amorphous form of InGaZnO4, O atom (bonded to 2 Ga and 1 Zn; 3.32 Å from the defect) at an O vacancy (charge +2; the missing O was bonded to 1 Ga and 2 Zn; nearest metals Zn at 2.3 Å, Zn at 3.0 Å, Ga at 3.4 Å, Zn at 3.5 Å and Ga at 3.6 Å) by HSE06 on r²SCAN geometries (remark: such values missed their lab check; a learned potential made the glass; includes a lasting rearrangement of the glass) => NQCC C_Q for ¹⁷O 5.00 MHz
a-InGaZnO (In:Ga:Zn = 1:1:2), O atom (bonded to 1 Ga and 2 Zn at 1.85 to 1.97 Å), non-defective cell, melt-quench realization 1 by LAK on r²SCAN geometries (remark: such values missed their lab check; a learned potential made the glass; the sign means little, as η is near 1) => NQCC C_Q for ¹⁷O 3.84 MHz
amorphous In-Ga-Zn oxide (In:Ga:Zn = 2:1:1), O atom (bonded to 1 Ga and 3 Zn; 2.89 Å from the defect) at an O vacancy (charge +2; the missing O was bonded to 2 Ga and 1 Zn; nearest metals Zn at 2.0 Å, Ga at 2.2 Å, Ga at 2.3 Å, Ga at 2.5 Å and Ga at 3.3 Å) by DFT-r2SCAN (remark: such values missed their lab check; a learned potential made the glass) => NQCC C_Q for ¹⁷O -2.78 MHz, quadrupolar asymmetry parameter η_Q 0.26
a-InGaZnO (In:Ga:Zn = 5:1:6), O atom (bonded to 2 In and 2 Zn at 2.01 to 2.29 Å), non-defective cell, melt-quench realization 3 by DFT-r2SCAN (remark: such values missed their lab check; a learned potential made the glass) => NQCC C_Q for ¹⁷O -3.23 MHz, quadrupolar asymmetry parameter η_Q 0.67